First-principles data

r²SCAN+rVV10 gives Zr6FeBr14 in Cmce a modulus of elasticity in shear of 15.5 GPa, a Young's modulus of elasticity of 38.4 GPa, a Poisson ratio (ν) of 0.23, a density of 4.64 g/cm3, a K of 23.8 GPa and a universal anisotropy index (5G_V/GR + KV/KR − 6) of 0.51. DFT (r2SCAN) gives AgPdLa4 in P4/mcc a modulus of elasticity in shear of 11.0 GPa, a Young's modulus of elasticity of 30.5 GPa, a Poisson ratio (ν) of 0.38, a density of 6.97 g/cm3, a K of 42.1 GPa and a universal anisotropy index (5G_V/GR + KV/KR − 6) of 0.35. DFT (r2SCAN) gives PtSi3As2 in P1 a modulus of elasticity in shear of 77.7 GPa, a Young's modulus of elasticity of 191 GPa, a Poisson ratio (ν) of 0.23, a density of 6.39 g/cm3, a K of 117 GPa and a universal anisotropy index (5G_V/GR + KV/KR − 6) of 0.82. r²SCAN+U predicts that Mo4Co5Na2O16Cl4 in P-1 has a modulus of elasticity in shear of 28.3 GPa, a Young's modulus of elasticity of 74.3 GPa, a Poisson ratio (ν) of 0.31, a density of 3.91 g/cm3, a K of 64.1 GPa and a universal anisotropy index (5G_V/GR + KV/KR − 6) of 0.63. As measured, Mo4Co5Na2O16Cl4 (C2/m) has a density of 3.92 g/cm³ (single crystal, X-ray density, X-ray diffraction). DFT (r2SCAN) gives OsBa2O6 in Fm-3m a modulus of elasticity in shear of 26.3 GPa, a Young's modulus of elasticity of 69.4 GPa, a Poisson ratio (ν) of 0.32, a density of 6.73 g/cm3, a K of 64.0 GPa and a universal anisotropy index (5G_V/GR + KV/KR − 6) of 0.07. DFT (r2SCAN) predicts that Ga2Au2AgMgY3 in Amm2 has a modulus of elasticity in shear of 29.9 GPa, a Young's modulus of elasticity of 80.5 GPa, a Poisson ratio (ν) of 0.34, a density of 8.04 g/cm3, a K of 86.1 GPa and a universal anisotropy index (5G_V/GR + KV/KR − 6) of 3.2. DFT (r2SCAN) predicts that Rh2Ti2La in I4/mmm has a modulus of elasticity in shear of 26.4 GPa, a Young's modulus of elasticity of 73.8 GPa, a Poisson ratio (ν) of 0.39, a density of 7.34 g/cm3, a K of 116 GPa and a universal anisotropy index (5G_V/GR + KV/KR − 6) of 0.18. DFT (r2SCAN) gives MnPd2 in Pnma a modulus of elasticity in shear of 60.8 GPa, a Young's modulus of elasticity of 161 GPa, a Poisson ratio (ν) of 0.33, a density of 9.98 g/cm3, a K of 154 GPa and a universal anisotropy index (5G_V/GR + KV/KR − 6) of 1.0. DFT (r2SCAN) gives Al4Rh5Zr in P4/mmm a modulus of elasticity in shear of 104 GPa, a Young's modulus of elasticity of 267 GPa, a Poisson ratio (ν) of 0.28, a density of 8.43 g/cm3, a K of 206 GPa and a universal anisotropy index (5G_V/GR + KV/KR − 6) of 0.03. DFT (r2SCAN) predicts that RhIr4 in I4/m has a modulus of elasticity in shear of 224 GPa, a Young's modulus of elasticity of 556 GPa, a Poisson ratio (ν) of 0.24, a density of 20.5 g/cm3, a K of 361 GPa and a universal anisotropy index (5G_V/GR + KV/KR − 6) of 0.18. DFT (r2SCAN) gives LaY4Pd5 in P4/mmm a modulus of elasticity in shear of 28.4 GPa, a Young's modulus of elasticity of 77.3 GPa, a Poisson ratio (ν) of 0.36, a density of 7.75 g/cm3, a K of 92.0 GPa and a universal anisotropy index (5G_V/GR + KV/KR − 6) of 0.24. DFT (r2SCAN) gives NiMo2TiP4 in P-3m1 a modulus of elasticity in shear of 114 GPa, a Young's modulus of elasticity of 284 GPa, a Poisson ratio (ν) of 0.25, a density of 6.21 g/cm3, a K of 187 GPa and a universal anisotropy index (5G_V/GR + KV/KR − 6) of 0.54. DFT (r2SCAN) predicts that Rh3YSi2 in Imma has a modulus of elasticity in shear of 103 GPa, a Young's modulus of elasticity of 262 GPa, a Poisson ratio (ν) of 0.27, a density of 7.99 g/cm3, a K of 186 GPa and a universal anisotropy index (5G_V/GR + KV/KR − 6) of 0.16. DFT (r2SCAN) gives Pd4Se in P-421c a modulus of elasticity in shear of 38.8 GPa, a Young's modulus of elasticity of 107 GPa, a Poisson ratio (ν) of 0.38, a density of 10.6 g/cm3, a K of 149 GPa and a universal anisotropy index (5G_V/GR + KV/KR − 6) of 0.16. Experimentally, Pd4Se (P-421c) has a density of 10.74 g/cm³ (pycnometry). DFT (r2SCAN) gives Pt6B in C2/c a modulus of elasticity in shear of 16.6 GPa, a Young's modulus of elasticity of 48.6 GPa, a Poisson ratio (ν) of 0.47, a density of 19.5 g/cm3, a K of 248 GPa and a universal anisotropy index (5G_V/GR + KV/KR − 6) of 0.80. DFT (r2SCAN) gives Cu3NiZr2Si4 in P-4m2 a modulus of elasticity in shear of 86.8 GPa, a Young's modulus of elasticity of 221 GPa, a Poisson ratio (ν) of 0.27, a density of 6.43 g/cm3, a K of 163 GPa and a universal anisotropy index (5G_V/GR + KV/KR − 6) of 0.14.